Formula	System	Theory	Remark	Relative energy of the reversed state (initial state = 0, dopants not redistributed) [meV per formula unit]	Spontaneous polarisation along c, taken as half the switched charge [μC/cm²]
polar orthorhombic (Pca21) Hf0.5Zr0.5O2 with Al on 3.12% of the cation sites and P on 3.12% of the cation sites	stress-free, one quasi-random Hf15Zr15AlPO64 cell, uniform polarization reversal with the polar and spacer layers swapping roles	DFT-LDA	not checked against measurements	-12.4	48.0
Sc- and V-codoped o-HfO$_{2}$ (Pca2₁), Sc at 3.12% and V at 3.12% of the cation sublattice	stress-free, one quasi-random Hf30ScVO64 cell, uniform polarization reversal with the polar and spacer layers swapping roles	DFT-LDA	not checked against measurements	-0.5	54.6